Simulation summary

Task: estimate the BLYP result for a Ba(W) center (5-fold site) in W2La2O9 (P-1) (1 in every 4 substituted) (remark: doubtful: it includes the strain energy of another functional's geometry).
Answer: substitutional energy 7.27 eV